Computed values

| Crystal | Space group | Functional | Result |
|---|---|---|---|
| La₆Sb₂Te₃Se | C2/m | r2SCAN+rVV10 | N(EF) with SOC 0.46 per eV per atom |
| Zn2SnSe4 | I-4 | r2SCAN with spin–orbit coupling | ΔSO 0.37 eV; energy separation of the spin-split valence bands 0.00 meV; CB spin splitting 0.00 meV; conduction-band spin-splitting constant α 0.09 eV Å |